Simulation summary

r²SCAN+D3(BJ) gives a sheet of ZrTiSe2Te2 (P2/m) (2 layers) a calculated Eg of 0.0 eV. HISS gives a two-dimensional crystal of nickel perrhenate (P-3m1) (2 layers) an orientationally averaged effective hole mass (harmonic average) of 2.418 mₑ and a maximum spin magnetic moment on a single atom of 1.785 Bohr magnetons. LDA gives a (001)-oriented slab of Ag4SnSe5 (about 8 Å thick) a work function of 5.0 eV. PBEsol gives a neutral zinc vacancy defect (VZn) (site 2 of 2) in Hf5CuZn4 (P4/mmm) (40-atom cell) a density of states N(E) averaged over approximately EF ± 0.4 eV of 0.719 states/eV per atom. r²SCAN gives Zr substituting for In in CuInTe2 (I-42d) (1 in 10) a substitution energy of 0.0 eV. PET-MAD-S 1.6 (machine-learned potential) gives lanthanum on the strontium site (LaSr) in SrPd2Al (R-3m) (1 in 8) a substitution energy of -0.4 eV. SOGGA gives the (100) surface of RaMnSbF (P4/nmm) (9.0 Å film) (remark: not the ground state) a work function of 2.5 eV. N12 predicts that a neutral nickel vacancy defect (VNi) (next to 4 Fe and 8 Ni) in FeCoPtNi5 (P4/mmm) (32-atom cell) has a density of states N(E) averaged over approximately EF ± 0.4 eV of 1.192 states/eV per atom, a spin polarization around the Fermi energy of -52.00 %, a net spin magnetization integrated over the cell of 29.66 Bohr magnetons and a maximum spin magnetic moment on a single atom of 2.753 Bohr magnetons. v2-sregTM gives Sn2GeN4 (Imma) a me* of 0.12 mₑ. r²SCAN gives a neutral zirconium vacancy defect (VZr) (11-fold site) in Zr6PtGe2 (P31m) (27-atom cell) an average outward movement of the atoms coordinating the defect site of -0.021 Å and a largest host-atom relaxation distance of 0.248 Å. LDA predicts that ScTi2VO6 (R3) has a density of states N(E) averaged over approximately EF ± 0.4 eV of 0.474 states/eV per atom, a spin polarization around the Fermi energy of -11.44 % and a maximum spin magnetic moment on a single atom of 1.901 Bohr magnetons. HSE06 gives aluminum on the tin site (AlSn) in AuInSn (P42/mmc) (1 in 8) a density of states N(E) averaged over approximately EF ± 0.4 eV of 0.316 states/eV per atom.